Computed values

1. gaseous CoCl2(thf), name: dichloro(tetrahydrofuran)cobalt: G0W0@ωB97X-D3(BJ)//ωB97X-D3(BJ) (remark: not checked against measurements) vertical ionization energy from occupied level 25 (counted from the HOMO, degenerate levels as one) 15.0 eV, vertical ionization energy from occupied level 26 (counted from the HOMO, degenerate levels as one) 15.3 eV, vertical ionization energy from occupied level 27 (counted from the HOMO, degenerate levels as one) 15.4 eV, vertical ionization energy from occupied level 28 (counted from the HOMO, degenerate levels as one) 16.1 eV, vertical ionization energy from occupied level 29 (counted from the HOMO, degenerate levels as one) 16.2 eV, vertical ionization energy from occupied level 30 (counted from the HOMO, degenerate levels as one) 18.2 eV
2. gaseous MoCl4(PMe3)2, name: tetrachlorobis(trimethylphosphine)molybdenum: G0W0@ωB97X-D3(BJ)//ωB97X-D3(BJ) (remark: not checked against measurements) vertical ionization energy from occupied level 25 (counted from the HOMO, degenerate levels as one) 24.7 eV, vertical ionization energy from occupied level 26 (counted from the HOMO, degenerate levels as one) 24.7 eV